PBEsol predicts that Cu$_{10}$Hg$_{2}$Sb$_{4}$S$_{13}$ (space group I$\bar{4}$2m) (-2% (001) biaxial strain) has a strain along the (001) plane normal of 2.733 %.
PBEsol predicts that K$_{2}$NiO$_{2}$ (space group I4/mmm) (-2% (001) biaxial strain) has a strain along the (001) plane normal of 1.015 %.
PBEsol gives Li$_{4}$NbO$_{4}$ (space group I4/m) (+0.5% (001) biaxial strain) a strain along the (001) plane normal of -0.431 %.
PBE predicts that PtNi3Al4 (space group P4/mmm) (+2.4% biaxial strain in the (001) plane) has a strain along the (001) plane normal of -3.787 %.
PBEsol predicts that K$_{2}$CoNiF$_{6}$ (space group P4/mmm) (+0.5% (001) biaxial strain) (remark: doubtful: the run may have ended in a false, metastable or unconverged electronic or spin state) has a strain along the (001) plane normal of -0.119 %.
PBE gives rutile stannic oxide (+2% (001) biaxial strain) a strain along the (001) plane normal of -1.253 %.
PBEsol predicts that Cu2TlSe2O10 (space group C2/m) (-3% biaxial strain in the (001) plane) (remark: doubtful) has a strain along the (001) plane normal of 3.656 %.
PBE gives BaSrCa$_{2}$Ti$_{4}$O$_{12}$ (space group I4/mmm) (+3% (001) biaxial strain) a strain along the (001) plane normal of -1.687 %.
PBEsol predicts that TiWRh2 (space group P4/mmm) (+1.6% biaxial strain in the (001) plane) has a strain along the (001) plane normal of -1.513 %.
PBE gives PbGeTi2O6 (space group I4mm) (-3% biaxial strain in the (001) plane) a strain along the (001) plane normal of 4.871 %.
PBEsol predicts that Ba$_{2}$PbSnO$_{6}$ (space group P4/mmm) (-1.5% (001) biaxial strain) has a strain along the (001) plane normal of 0.862 %.
PBE gives SrFeNO$_{2}$ (space group P4/mmm) (+1% (001) biaxial strain) a strain along the (001) plane normal of -0.486 %.
r²SCAN gives KLaZr$_{2}$O$_{6}$ (space group I$\bar{4}$2m) (-1.2% (001) biaxial strain) a strain along the (001) plane normal of 0.831 %.
PBEsol predicts that CuF$_{2}$ (cupric fluoride) (space group P4$_{2}$/mnm) (+2.4% (001) biaxial strain) has a strain along the (001) plane normal of -2.431 %.
PBEsol predicts that Sr2ZrRuO6 (space group I4/m) (-1% biaxial strain in the (001) plane) has a strain along the (001) plane normal of 0.595 %.
PBEsol gives TiNiSi2 (space group P4/mmm) (-1% biaxial strain in the (001) plane) a strain along the (001) plane normal of 0.856 %.
PBEsol gives ordered ZnS$_{0.8}$Te$_{0.2}$ (space group I$\bar{4}$m2) (+1.5% (001) biaxial strain) a strain along the (001) plane normal of -1.840 %.
PBEsol predicts that Mg3Ag13 (space group P4mm) (-2% biaxial strain in the (001) plane) has a strain along the (001) plane normal of 2.603 %.
r²SCAN+D3(BJ) gives α-SnO (space group P4/nmm) (-1.2% biaxial strain in the (001) plane) a strain along the (001) plane normal of 0.757 %.
PBEsol predicts that RuO2 (space group P42/mnm) (+1.2% biaxial strain in the (001) plane) has a strain along the (001) plane normal of -0.911 %.
PBE gives Rb2ClBr (space group P4/mmm) (+3% biaxial strain in the (001) plane) a strain along the (001) plane normal of -0.617 %.
PBEsol predicts that Sr2HfTiO6 (space group P4/mmm) (+2% biaxial strain in the (001) plane) has a strain along the (001) plane normal of -0.922 %.
r²SCAN predicts that TiNb3CN3 (space group P4/mmm) (-1% biaxial strain in the (001) plane) has a strain along the (001) plane normal of 0.564 %.
PBEsol predicts that MnCoAs (space group P4/nmm) (+2% biaxial strain in the (001) plane) has a strain along the (001) plane normal of -1.188 %.